Computed values

formula	symmetry	case	theory	result
monoclinic SrMgBeAl₂N₄	#10	-	HSE	cell volume per atom 11.1 Å^3/atom
rhombohedral ZnGa₃HfN₅	#160	-	HSE	theoretical E_g^dir 3.30 eV
In2PS	P4/mmm	-	r²SCAN	E_f -0.42 eV per atom
tetragonal manganese monoboride	#141	(114) surface plane	r²SCAN	γ_surf 2.69 J/m2
triclinic KNa₅AlAs₃	#2	-	HSE	largest eigenvalue of the κ_l tensor at room temperature (HSE06 + BTE) 0.76 W m⁻¹ K⁻¹
triclinic ordered Sb₂Se₀.₇₅S₂.₂₅	#2	-	HSE06, with r2SCAN's spin-orbit correction	theoretical photodiode band gap 1.63 eV
monoclinic Te₂Se	#5	temperature: 300, bands: hse06, carriers: holes, doping: 19	r2SCAN's bands fitted to HSE06's (with spin-orbit coupling)	band gap used in the calculation (HSE06 with spin-orbit coupling) 0.94 eV
tetragonal MgIrIn	#136	-	r²SCAN	mass density 8.90 g/cm³; E_coh 4.16 eV per atom; total DOS at the Fermi energy 0.098 per eV per atom